Simulation summary

When the (010) surface of Ca2In (Pnma) (10.6 Å film) is calculated with GGA-PBEsol, the specific surface energy is 0.73 J/m2.

We ran TM on Zn12Sb5As3O24 (P1) (remark: doubtful: it includes the strain energy of another functional's geometry) and found that its formation energy is -1.39 eV per atom.

We ran HSE06+D3 on a sheet of BSe (Fmm2) (2 layers) and found that its mean nearest-neighbour distance is 1.894 Å.

We ran HSE on zinc-blende ZnS and found that its theoretical E_gap is 3.47 eV. When ZnS (F-43m) is measured, the band gap is 3.54 eV (sphalerite, 298 K).